Computed values

compound & symmetry & case & theory & remark & result \\
\hline
Eu$_{2}$PdH$_{4}$ & Pnma & - & r2SCAN & - & root-mean-square displacement of Eu along one axis at 298 K 0.103 Å; root-mean-square displacement of Pd along one axis at 298 K 0.103 Å; root-mean-square displacement of H along one axis at 298 K 0.197 Å \\
SrGaAlS$_{4}$ & P4/nbm & hole carriers & r²SCAN + spin-orbit coupling & - & absolute Seebeck coefficient S(T = 300 K) at doping level N = 1e+18 cm⁻³ 653 μV/K; absolute Seebeck coefficient S(T = 300 K) at doping level N = 1e+19 cm⁻³ 455 μV/K; absolute Seebeck coefficient S(T = 300 K) at doping level N = 1e+20 cm⁻³ 259 μV/K; absolute Seebeck coefficient S(T = 300 K) at doping level N = 1e+21 cm⁻³ 78 μV/K \\
sodium metasilicate (Na$_{2}$SiO$_{3}$) & Cmc2$_{1}$ & - & r2SCAN & - & √⟨u_a²⟩ of O at 298 K 0.102 Å; b-axis RMS displacement of O at 298 K 0.100 Å; u$_{rms}$,∥c(O, 298 K) 0.093 Å \\
NbOBr2 & C2 & at 600 K & r²SCAN+rVV10 & - & κ$_{L}$ ∥ a (within one 100 nm grain) 0.58 W m⁻¹ K⁻¹; phonon thermal conductivity in the b direction inside one 100 nm grain 6.2 W m⁻¹ K⁻¹; grain-interior phonon thermal conductivity parallel to c at 100 nm grain size 3.8 W m⁻¹ K⁻¹ \\
Cu2GaAlSe4 & I-42m & - & r2SCAN & - & root-mean-square displacement of Cu along one axis at 298 K 0.127 Å; root-mean-square displacement of Ga along one axis at 298 K 0.098 Å; root-mean-square displacement of Al along one axis at 298 K 0.096 Å; root-mean-square displacement of Se along one axis at 298 K 0.095 Å \\
InAl$_{2}$Sb$_{3}$ & Cc & T/K = 300 & r²SCAN+rVV10 & - & κ$_{ph}$ 15 W m⁻¹ K⁻¹; lattice contribution to thermal conductivity in the isotopically pure limit 16 W m⁻¹ K⁻¹; κ$_{lat}$ (grain size 100 nm) 4.7 W m⁻¹ K⁻¹; thermal diffusivity due to phonons 12 mm²/s; ρc_v 1.25 MJ/(m³ K); heat-capacity-weighted relative anharmonic linewidth (% of phonon frequency) 0.44 \\
CuGaTeS & I2$_{1}$2$_{1}$2$_{1}$ & - & r2SCAN & signs depend on the cell's orientation & piezoelectric coefficient e14 0.04 C m⁻²; piezoelectric coefficient e25 0.09 C m⁻²; piezoelectric coefficient e36 0.05 C m⁻² \\
Sr2Ga2SiO7 & P21 & at 300 K & r2SCAN & - & heat-carrier mean free path (median) 45 nm; median heat-carrier speed 3.0 km/s; κ-weighted median phonon relaxation time 15 ps \\
GeP2S6 & R3 & at 300 K & r²SCAN+rVV10 & - & κ$_{L}$ ∥ a (within one 100 nm grain) 4.8 W m⁻¹ K⁻¹; phonon thermal conductivity in the b direction inside one 100 nm grain 4.8 W m⁻¹ K⁻¹; grain-interior phonon thermal conductivity parallel to c at 100 nm grain size 1.0 W m⁻¹ K⁻¹ \\
Zn2SnSiAs4 & I-4 & - & r2SCAN & - & ordinary index of refraction n$_{o}$ (E ⊥ c) 3.474; refractive index for light polarized along the c axis 3.483 \\
MgPSeS$_{2}$ & C2/m & hole carriers & r²SCAN + spin-orbit coupling & - & absolute Seebeck coefficient S(T = 900 K) at doping level N = 1e+18 cm⁻³ 744 μV/K; absolute Seebeck coefficient S(T = 900 K) at doping level N = 1e+19 cm⁻³ 546 μV/K; absolute Seebeck coefficient S(T = 900 K) at doping level N = 1e+20 cm⁻³ 348 μV/K; absolute Seebeck coefficient S(T = 900 K) at doping level N = 1e+21 cm⁻³ 160 μV/K \\
double perovskite Sr$_{2}$YOsO$_{6}$ & - & - & r2SCAN & - & lattice vibrational free energy at 50 K 57 meV atom⁻¹; lattice vibrational free energy at 100 K 55 meV atom⁻¹; lattice vibrational free energy at 200 K 43 meV atom⁻¹; lattice vibrational free energy at 298 K 23 meV atom⁻¹; lattice vibrational free energy at 600 K -76 meV atom⁻¹; lattice vibrational free energy at 1000 K -263 meV atom⁻¹ \\